DFT results

When RbRhIO6 in P312 is calculated with r2SCAN, the average QTAIM charge of Rb is 0.92 e, the average QTAIM charge of Rh is 1.67 e, the average QTAIM charge of I is 3.46 e and the average QTAIM charge of O is -1.01 e.

When TlPt2S3 in P-3m1, #164 is calculated with r2SCAN, the average QTAIM charge of Tl is 0.63 e, the average QTAIM charge of Pt is 0.27 e and the average QTAIM charge of S is -0.39 e.

When Zr4Cu3Ga in Pmm2, #25 is calculated with r2SCAN, the average QTAIM charge of Zr is 1.25 e, the average QTAIM charge of Cu is -1.26 e and the average QTAIM charge of Ga is -1.23 e.

We ran r2SCAN on Ba2ZnGa3Al4 in P-4m2, #115 and found that its average QTAIM charge of Ba is 1.16 e, its average QTAIM charge of Zn is -0.72 e, its average QTAIM charge of Ga is -1.43 e and its average QTAIM charge of Al is 0.67 e.

When Y2Co2Ga in Immm, #71 is calculated with r2SCAN, the average QTAIM charge of Y is 1.52 e, the average QTAIM charge of Co is -1.07 e and the average QTAIM charge of Ga is -0.90 e.

When La5Cu2 in C2/c, #15 is calculated with r2SCAN, the average QTAIM charge of La is 0.67 e and the average QTAIM charge of Cu is -1.69 e.

We ran r2SCAN+rVV10 on Ca3LaY2Te6 in C2/m, #12 and found that its average QTAIM charge of Ca is 1.42 e, its average QTAIM charge of La is 1.51 e, its average QTAIM charge of Y is 1.70 e and its average QTAIM charge of Te is -1.53 e.

When C18H14N8 in P2_1/c, #14 is calculated with r2SCAN+rVV10, the average QTAIM charge of C is 0.36 e, the average QTAIM charge of H is 0.31 e and the average QTAIM charge of N is -1.34 e.

We ran r2SCAN+rVV10 on PtTiS4 in P2/m, #10 and found that its average QTAIM charge of Pt is 0.51 e, its average QTAIM charge of Ti is 1.89 e and its average QTAIM charge of S is -0.60 e.

We ran r2SCAN on CaMg4Au5 in P4/mmm, #123 and found that its average QTAIM charge of Ca is 1.38 e, its average QTAIM charge of Mg is 1.62 e and its average QTAIM charge of Au is -1.57 e.

We ran r2SCAN+rVV10 on KAuHfTe3 in P2_1/m, #11 and found that its average QTAIM charge of K is 0.79 e, its average QTAIM charge of Au is -0.36 e, its average QTAIM charge of Hf is 1.86 e and its average QTAIM charge of Te is -0.76 e.

We ran r2SCAN+rVV10 on Zn(NH3)2Se4 in P2_1, #4 and found that its average QTAIM charge of Zn is 0.99 e, its average QTAIM charge of N is -1.19 e, its average QTAIM charge of H is 0.42 e and its average QTAIM charge of Se is -0.28 e.